BFeO<sub>4</sub>Zn (Pmc2<sub>1</sub>) was studied in HSE06 hybrid DFT, where its computed band gap equals 3.10 eV.